First-principles data

## H3PO4-assisted hydrolysis of the Si–O bond in the silicon oxynitride cluster model SiF3-OSi(NH2)3 in aqueous solution, 3 extra explicit H2O, [etchant] = 1 M, associative pathway
LC-ωPBE-D3(BJ)/SMD//B3LYP-D4 results
remark: this method missed its lab check; the change with temperature is unreliable
log10 of the Eyring rate per bond in s⁻¹ (80 °C, 1 mol/L of etchant): 7.3
log10 of the Eyring rate per bond in s⁻¹ (160 °C, 1 mol/L of etchant): 8.3

## half-OH, half-H terminated Si(100)-(2×1) surface (one of each per dimer, every OH on the same side of the row), etch step (*Si)2(*SiH)Si(OH) + HF(g) → (*Si)(*SiH)SiF(OH) + *SiH (HF breaking the Si-Si back bond), surface unit cell of 1.18 nm²
r2SCAN+rVV10 results
remark: not checked against measurements
adsorption energy before reaction (negative if bound): -0.73 eV
reaction energy (from the separated reactants to the product): -0.90 eV
reaction energy (from the separated reactants to the product, at the best site found): -0.99 eV

## clean (0001) surface of ruthenium, reaction Hf(MeCp)2Me(OMe) → C14H19HfO* + H* (by C-H scission; Hf(MeCp)2Me(OMe) = methoxo(methyl)bis(methylcyclopentadienyl)hafnium) at a full inhibitor layer of butanethiol (bound by BuSH → C4H9S* + ½ H2; 5.7 per nm²), 1.57 nm² slab cell, gas phase at 10 Pa
transition-state theory on rev-vdW-DF2//r2SCAN+rVV10 results
remark: not checked against measurements; a surface atom is drawn up, over an unknown barrier; from a constrained structure, not a true saddle; the final products' energy is unknown; the inhibitors move aside, over an unknown barrier; with estimated vibrations
log10 of the net rate per site in s⁻¹, ignoring competing reactions (150 °C): -78.8
log10 of the net rate per site in s⁻¹, ignoring competing reactions (250 °C): -64.6
log10 of the net rate per site in s⁻¹, ignoring competing reactions (350 °C): -54.9

## bare Cu(111), reaction CoCp2 → C10H9Co* + H* (by C-H scission; CoCp2 = bis(cyclopentadienyl)cobalt) at a full inhibitor layer of acetylacetone (enol) (bound by Hacac → C5H7O2* + ½ H2; 2.7 per nm²), less one molecule per cell,, 1.48 nm² cell, gas at 10 Pa
transition-state theory on r2SCAN+rVV10 results
remark: not checked against measurements; assumes that the H is carried off; the inhibitors move aside, over an unknown barrier; with estimated vibrations
log10 of the net rate per site in s⁻¹, ignoring competing reactions (150 °C): -2.0
log10 of the net rate per site in s⁻¹, ignoring competing reactions (250 °C): -1.9
log10 of the net rate per site in s⁻¹, ignoring competing reactions (350 °C): -1.8

## glassy ZrO2, reaction Zr-O + H2O → Zr-OH + H-O of one molecule with one Zr-O bond, before the molecule approaches to attack Zr with 7 O neighbours, at one 2.01 Å bond chosen for a low-lying transition state, the departing O joined to 2 Zr at 150° to the bond
r2SCAN+rVV10 results
remark: a learned potential made the glass
Bader charge of the attacked Zr: 2.67 e
Bader charge of the leaving O: -1.24 e

## thermal atomic layer deposition of rhodium from Rh(cod)Cp and CH3OH on the Rh(211) surface, doses: 10 Pa for 2 s then 100 Pa for 10 s, with 5 s purges, cod: 1,5-cyclooctadiene
a mean-field microkinetic model on RPBE//rev-vdW-DF2 (worse than guessing on published processes) results
remark: this model missed its lab check; every site acts as a step edge in the model; the precursor already loosens a ligand as it lands; the model has no sink for the precursor's carbon, so any that stays limits growth; no growth of Rh, with solid C favoured; that may be false, as this functional puts deposition too far uphill
net Rh growth per cycle (400 °C): 0.00 atoms/nm²

## amorphous HfO2 with 6.7 OH per 100 Å² of surface, full inhibitor layer of butanoic acid (bound by nPrCOOH + OH* → C4H7O2* + H2O), supercell area 1.19 nm², surface density 5.0 molecules per nm²
r2SCAN+rVV10 results
remark: one patch of a glass that a learned potential made
highest occupied level of the slab (relative to vacuum): -5.21 eV
lowest unoccupied level of the slab (relative to vacuum): -1.22 eV

## (Sc, Ta) co-doped rutile TiO2 with 1 Sc and 1 Ta on Ti sites in 16 formula units, lowest arrangement found, stress-free, space group Fmm2
r2SCAN+rVV10 results
remark: not checked against measurements; its symmetry isn't settled
effective coordination number of Ta: 6
largest displacement of Ta from its ideal site: 0.03 Å
mean bond length of Sc: 2.064 Å
shortest bond of Sc: 2.052 Å
effective coordination number of Sc: 6
largest displacement of Sc from its ideal site: 0.02 Å

## CH2CCH2 on the (211) surface of iridium
RPBE//rev-vdW-DF2 results
remark: the same calculation in rev-vdW-DF2 missed its lab check on binding energies
harmonic free energy of adsorption at 10 Pa (200 °C): -0.70 eV
harmonic free energy of adsorption at 10 Pa (300 °C): -0.42 eV
harmonic free energy of adsorption at 10 Pa (400 °C): -0.14 eV

## m-HfO2 (-111) slab in vacuum (P21/c, 6 cation layers), 2 substitutional Gd (Hf site, second cation layer) and 1 V_O per 44 Å² supercell, clean slab
one-shot HSE06 on r2SCAN+rVV10 orbitals and geometries results
remark: not checked against measurements; the k-mesh can miss a band edge; 4f levels left out
ionisation energy (face near the dopants): 7.10 eV
ionisation energy (far face): 7.11 eV
electron affinity (face near the dopants): 2.08 eV
electron affinity (far face): 2.09 eV
calculated band gap (counting any surface states): 5.0 eV

## pair of neutral Ne and Ni atoms in vacuum, head-on approach along the lowest potential curve found, at the stated c.m. energy
scalar-relativistic Hartree-Fock results
remark: not checked against measurements
distance of closest approach (at 1 eV): 2.043 Å
distance of closest approach (at 3 eV): 1.634 Å
distance of closest approach (at 10 eV): 1.330 Å
distance of closest approach (at 30 eV): 1.087 Å
distance of closest approach (at 100 eV): 0.830 Å
distance of closest approach (at 300 eV): 0.601 Å

## the bcc Mo(110) / bcc W(110) junction, listed from the bottom up, strained by up to 0.3%, each crystal's close-packed rows turned from the last one's by 32°
PBEsol+SOC + Landauer transport results
remark: the same calculation in r2SCAN missed its lab check; an idealized interface
specific resistance: 1.48 fΩ m²
mean electron reflection probability (incident from the lower Mo): 66.9 %
mean electron reflection probability (incident from the upper W): 48.1 %
Landauer conductance per area: 0.3897 ×10¹⁵ S/m²